compound	symmetry	case	theory	harmonic wavenumber (64-site cell, one k-point) [cm-1]
diamond cubic Si	Fd-3m	N on Si's site next to Se on Si's site, charge 0, C3v symmetry, local vibrational mode: the only one, 2-fold degenerate	PBEsol at r²SCAN's lattice	652